Crystal & System & Functional & Remark & Result \\
\hline
Ru(0001) (clean surface) & reaction [I]* + Ru(EtCp)2 → EtCp* + [I]Ru(EtCp) (Ru(EtCp)2 = bis(ethylcyclopentadienyl)ruthenium) at a full inhibitor layer of iodoethane (bound by EtI → C2H4* + I* + ½ H2; 2.5 per nm²), 1.57 nm² surface unit cell & optB88-vdW//r²SCAN+rVV10 & not checked against measurements & reaction energy (from the separated reactants to the separated products) 3.01 eV \\
Al$_{2}$O$_{3}$ (amorphous) & reaction Al-O + HF → Al-F + H-O of one molecule with one Al-O bond, for one representative 1.79 Å Al–O bond, attacked Al coordinated by 4 O, leaving O by 3 Al, at 125° and 134° to the breaking bond & rev-vdW-DF2 on r²SCAN+rVV10 geometries & the same calculation in r2SCAN+rVV10 missed its lab check on reaction energies; a learned potential made the glass; other bonds change too; the search is unsure in glasses with a metal; the molecule falls apart with no barrier; the attacked bond doesn't fully break & reaction energy (from the free gas and the empty glass, negative if favourable) -0.76 eV \\
gas-phase dissociative ionization e⁻ + SeMe → Se⁺ + CH3 + 2 e⁻ & - & CCSD(T)//ωB97X-D3(BJ) & not checked against measurements & thermochemical threshold energy at 0 K 12.20 eV \\
SiI$_{2}$N(C(CH$_{3}$)(NCH(CH$_{3}$)$_{2}$))(CH(CH$_{3}$)$_{2}$)* → SiIN(C(CH$_{3}$)(NCH(CH$_{3}$)$_{2}$))(CH(CH$_{3}$)$_{2}$)* + I* on the Ni/Si-terminated NiSi(111) surface & - & rev-vdW-DF2 & the saddle has no imaginary mode on a rigid slab; close to its periodic image, so may depend on the cell's size & Si-I distance in the transition state (breaking bond) 3.75 Å; net Bader charge on the adsorbate in the transition state -0.54 e; zero-point correction to the forward barrier -0.01 eV \\